- Si<sub>0.5</sub>Ge<sub>0.5</sub>(100)-(2×1) slab with every dimer atom bonded to a single Cl, etch step (*Si)GeCl3 + Cl(g) → *Si• + GeCl4(g) (Cl• breaking the last Ge-Si back bond, from the Ge side; once the site has reacted with 2 Cl2), Ge site, starting bonds (Å): Cl 2.17, Cl 2.17, Cl 2.17, Si 2.52, cell 1.22 nm²: RPBE//r²SCAN+rVV10 (remark: r2SCAN+rVV10 missed its lab check on barriers; includes the strain of a crowded layer; one random arrangement of the alloy; semilocal DFT tends to lower or remove radicals' barriers; without the halogen atom's spin-orbit coupling) transition state energy with respect to the separated reactants 0.28 eV
- SrTiO<sub>3</sub> (amorphous), reaction Sr-O + H2 → Sr-H + H-O of one molecule with one Sr-O bond, single typical site, bond length 2.48 Å, first shell of target Sr: 6 O, of leaving O: 1 Ti and 3 Sr, angles to the bond at O: 99°, 110°, 149°: r²SCAN+rVV10 (remark: barely checked against measurements; a learned potential made the glass; other bonds change too; probably about 0.2 eV too low, to judge by coupled cluster on molecules; the search is unsure in glasses with a metal; reducing the cations instead may be far more favourable; the attacked bond doesn't fully break) ΔE‡ (relative to the separated gas molecule and glass) 1.89 eV, E<sub>act</sub> with respect to the molecule's most favorable state next to the bond 1.37 eV